Computed values

## amorphous oxide with a metal composition of In:Ga:Zn = 2:1:1, Ga atom (bonded to 4 O; 2.65 Å from the defect) at interstitial H (charge -1; as H on metal; nearest metals In at 1.8 Å, Ga at 2.6 Å, Zn at 2.7 Å, Zn at 2.7 Å and In at 2.7 Å)
LAK on r2SCAN geometries results
remark: such values missed their lab check; a learned potential made the glass; usually not the lowest form at this charge; includes a lasting rearrangement of the glass; the sign means little, as η is near 1
⁷¹Ga quadrupolar coupling constant C_Q: -12.5 MHz

## the aqueous cleavage of the Si-N bond of Si(OH)3-NHSi(CH3)3 (a cluster model of SiCN) by OH⁻, 3 further explicit waters, etchant at 1 mol/L, associative path
ωB97M-V/SMD//B3LYP-D4 results
remark: this method missed its lab check
electronic complexation energy (reactant complex minus separated reactants): -84.7 kJ mol⁻¹
Eel(TS1, Si-O formation) − Eel(separated reactants): -31.2 kJ mol⁻¹
relative electronic energy of the first intermediate (adduct, separated reactants = 0): -67.4 kJ mol⁻¹
electronic energy of TS2 (H transfer) relative to the separated reactants: -29.6 kJ mol⁻¹
ΔE_elec of INT2 (adduct) vs. separated reactants: -56.6 kJ mol⁻¹
electronic energy of TS3 (Si–N bond cleavage and H transfer) relative to separated reactants: -45.7 kJ mol⁻¹

## substrate-free Hf0.5Zr0.5O2 film with a thickness of 5 cation layers, cut parallel to the (111) plane of the polar Pca21 crystal, polar axis along c, alternating Hf and Zr planes, 3 H2O adsorbed on each surface and 1 H⁺ transferred from the positive to the negative surface per 45 Å² cell
r2SCAN+rVV10 results
remark: not checked against measurements
bulk-referenced out-of-plane strain between cation planes 1 and 2 (labeled from the face with positive bound polarization charge): 0.4 %
bulk-referenced out-of-plane strain between cation planes 2 and 3 (labeled from the face with positive bound polarization charge): 0.0 %
bulk-referenced out-of-plane strain between cation planes 3 and 4 (labeled from the face with positive bound polarization charge): 0.0 %
bulk-referenced out-of-plane strain between cation planes 4 and 5 (labeled from the face with positive bound polarization charge): -0.2 %

## am-Ga2O3, O atom (neighbours Ga at 1.83 Å (which has 4 O), Ga at 1.91 Å (5 O), Ga at 1.93 Å (6 O)), quenched, defect-free, sample ID 2, 1 eV broadening applied, energy calibrant: measured ZnO peak
r2SCAN with a full core hole results
remark: such values missed their lab check; a learned potential made the glass
photon energy at which the O K-edge absorption cross section first reaches 0.25 Mb: 533.06 eV
E_centroid (O K-edge XAS, 528–548 eV): 538.86 eV
O K-edge XAS peak position (1st of 3 peaks): 534.8 eV
position of the 2nd of 3 oxygen K-edge absorption peaks: 538.8 eV
O K-edge absorption peak energy (3rd of 3 peaks): 541.8 eV

## the gas-phase dissociative ionization e⁻ + SiF(NMe2)3 → SiF(NMe2)2⁺ + NMe2 + 2 e⁻
ωB97M-V//ωB97X-D3(BJ) results
remark: not checked against measurements
thermochemical threshold at 0 K: 10.16 eV

## aqueous [Zn(C2H3N3)(H2O)5]²⁺, octahedral, singlet, ligand bound by 1 ring N, protonated at ring N; ligand, in any protonation state: 1,2,4-triazole
B3LYP-D4/C-PCM with 12 explicit outer waters results
mean coordination bond length ⟨Zn–N(ring)⟩: 2.105 Å
mean Zn–O(H2O) bond length: 2.158 Å
number of hydrogen bonds donated to outer-sphere water molecules: 11
total number of HBs accepted from the outer solvating waters: 3

## amorphous oxide with a metal composition of In:Ga:Zn = 1:1:2, Ga atom (bonded to 4 O; 3.59 Å from the defect) at an O vacancy holding one H (charge -1; as H on metal; the missing O was bonded to 1 In and 2 Zn; nearest metals Zn at 1.9 Å, Zn at 2.3 Å, Zn at 2.9 Å, In at 2.9 Å and Zn at 3.3 Å)
LAK on r2SCAN geometries results
remark: such values missed their lab check; a learned potential made the glass; it may ionize in a larger cell; metals trap two of the electrons, and in HSE06 such forms are almost never as stable as charge +1; includes a lasting rearrangement of the glass
⁷¹Ga quadrupolar coupling constant C_Q: -12.1 MHz

## EI fragmentation SiF2(OH)2 + e⁻ → [OH]⁺ + SiF2(OH) + 2e⁻ (gas phase)
CCSD(T)//ωB97X-D3(BJ) results
remark: not checked against measurements
thermochemical threshold at 0 K: 18.90 eV

## the aqueous cleavage of the Si-O bond of Si(OH)F2-OSiH3 (a cluster model of SiO2) by HF with HCl, 3 further explicit waters, etchant at 1 mol/L, its parts already together, associative path
ωB97M-V/SMD//B3LYP-D4 results
remark: this method missed its lab check
ΔE‡_elec(gas) contribution to ΔG‡ (25 °C): -52.4 kJ mol⁻¹
continuum solvation component of the Gibbs free energy barrier at 25 °C: 27.1 kJ mol⁻¹
ΔZPVE term in ΔG‡ (25 °C): 14.7 kJ mol⁻¹
thermal enthalpy contribution to ΔG‡ at 25 °C: -1.5 kJ mol⁻¹
−TΔS‡ at 25 °C: 57.4 kJ mol⁻¹

## 4H-SiC, Rh interstitial defect, spin state with total moment 2 μB for defect charge +1 and 1 μB for defect charge 0, metastable form of the defect at charge +1
DD-r2SCAN results
E(0/+) - E_VBM: 0.99 eV
E_CBM - E(0/+): 2.52 eV

## gas-phase reaction Sc(vinyl)Cl2 → ScCl2 + vinyl
ωB97M(2)//PBE0-D3(BJ) results
remark: not checked against measurements
bond dissociation enthalpy at 298 K: 343.2 kJ mol⁻¹

## otherwise clean Si(001)-(2×1) surface, reaction AsH2* → AsH* + H* (decomposition of an adsorbed fragment; the group's H moves to a surface Si atom that is two bonds from its site, and its As atom bonds to a surface Si atom that is two bonds from its site) at the two atoms of one dimer (Si-AsH2 and Si-H), 2.36 nm² slab cell
HSE06-D3(BJ)//r2SCAN+rVV10 results
remark: r2SCAN+rVV10 missed its lab check on barriers; a bare dimer is flat rather than buckled in some state; a spin crossing wasn't calculated
activation energy: 0.84 eV

## isolated Se atom on suspended pristine monolayer h-BN, translocation transition state
r2SCAN+rVV10 results
remark: bonds of the sheet break open
guest harmonic frequency ω (highest mode, sheet held rigid): 345 1/cm
harmonic wavenumber ν̃ of the 2nd highest guest mode (rigid membrane): 295 1/cm

## In adatom on freestanding monolayer 1T-HfS2
HSE06 results
remark: the defect holds the carrier little better than the perfect sheet does; such values missed their lab check
E(+/2+) - E_VBM: -0.48 eV
E_CBM - E(+/2+): 2.67 eV
ε(+2/+1) − E_vac: -7.54 eV

## monoclinic HfO2 (space group P21/c), interstitial H, charge +1
r2SCAN results
dNN(H–Hf): 2.34 Å
bond-stretching force constant k between H and its nearest Hf neighbor: 2.7 eV/Å²
d(H–O) for the 4th nearest O atom: 2.48 Å
bond-stretching force constant k between H and its 4th closest O atom: -0.6 eV/Å²

## monoclinic Hf0.5Zr0.5O2 (P21/c) with uncompensated O vacancies on 1.56% of O sites, in-plane lattice fixed to the polar phase's (001) plane at -2% biaxial strain, most stable orientation of this phase, one Hf16Zr16O63 special quasirandom structure
HSE06 on r2SCAN+rVV10 geometries results
remark: not checked against measurements
calculated bandgap (counting any defect levels): 2.40 eV